Calculated properties

Calculations on neutral interstitial H (H(i)) in Rb2MnS2 (Ibam, No. 72) (simulation box of 30 atoms) with r²SCAN (remark: not the ground state) yield a largest shift of a host atom of 0.456 Å.